First-principles data

* freestanding (011)-oriented HfO₂ thin film 8 cation layers thick, cut from the ferroelectric orthorhombic Pca2_1 phase, polar along c, each face carrying 2 H₂O per 37 Å² cell, with 1 H⁺ fewer on the positive face and 1 more on the negative face: one-shot HSE06 on r²SCAN+rVV10 orbitals and geometries (remark: not checked against measurements; sensitive to the arrangement of H; the k-mesh can miss a band edge) IE (positive polar face) 7.98 eV, ionisation energy I of the surface with negative bound charge 6.60 eV, E_vac − E_CBM at the positive polar face 2.15 eV, χ (P⁻ surface) 0.77 eV, calculated bandgap (counting any surface states) 5.83 eV
* m-ZrO₂ (1̄11) slab in vacuum (P21/c, 5 cation layers), 1 O removed per 44 Å² of each surface, with 2 Cl added in place of each: r²SCAN+rVV10 (remark: not checked against measurements; the k-mesh can miss a band edge) IP (average of both sides) 7.59 eV, average electron affinity (EA) of the top and bottom surfaces 3.85 eV, calculated bandgap (counting any surface states) 3.73 eV
* freestanding AlN thin film with (101̄0) orientation and 6 cation layers derived from the wurtzite structure (P63mc), clean film held at -2% biaxial lattice strain: r²SCAN+rVV10 (remark: not checked against measurements; the k-mesh can miss a band edge) IP (average of both sides) 5.95 eV, average electron affinity (EA) of the top and bottom surfaces 2.72 eV, calculated bandgap (counting any surface states) 3.23 eV
* freestanding (010)-oriented Hf₀.₅Zr₀.₅O₂ thin film 4 cation layers thick, cut from the ferroelectric orthorhombic Pca2_1 phase, Ps along c, interleaved Hf and Zr atomic layers, nothing adsorbed: r²SCAN+rVV10 (remark: the same calculation in HSE06 missed its lab check; the k-mesh can miss a band edge) E_vac − E_VBM(bulk) averaged over both surfaces 7.71 eV
* free-standing (01-11) film of 4 cation layers cut from hexagonal (P-3m1) La2O3, Miller indices referred to a 3.9 × 3.9 × 6.1 Å cell, clean surface: one-shot HSE06 on r²SCAN+rVV10 orbitals and geometries (remark: this method missed its lab check; the k-mesh can miss a band edge) E_vac − E_VBM(bulk) averaged over both surfaces 5.88 eV
* freestanding (100) film of orthorhombic TiO₂ (brookite, space group Pbca) with a thickness of 6 cation layers, orientation given for a 9.2 × 5.4 × 5.1 Å bulk cell, each surface carrying 3 adsorbed HF per 28 Å²: one-shot HSE06 on r²SCAN+rVV10 orbitals and geometries (remark: not checked against measurements; some molecules are loosely bound and turn easily; sensitive to the arrangement of H; the k-mesh can miss a band edge) IP (average of both sides) 8.77 eV
* a free-standing (0001) film of 8 cation layers cut from α (corundum, R-3c) Al2O3, indexed on a 4.8 × 4.8 × 13.0 Å cell, with 1 NH3 taken up on each face per 20 Å² cell: r²SCAN+rVV10 (remark: the same calculation in HSE06 missed its lab check; sensitive to the arrangement of H; the k-mesh can miss a band edge) E_vac − E_VBM(bulk) averaged over both surfaces 2.85 eV
* a free-standing (001) film of 6 cation layers cut from polar orthorhombic (Pca21) ZrO2, polar axis c, 1×2 cell, with 2 × (OH⁻ added on the positive face and H⁺ added on the negative face), doped with 1 Si for Zr per 53 Å² cell, dopants in the middle layers: r²SCAN+rVV10 (remark: not checked against measurements; sensitive to the arrangement of H; the k-mesh can miss a band edge) IE (positive polar face) 6.96 eV, ionisation energy I of the surface with negative bound charge 5.09 eV, E_vac − E_CBM at the positive polar face 3.67 eV, χ (P⁻ surface) 1.80 eV, calculated bandgap (counting any surface states) 3.29 eV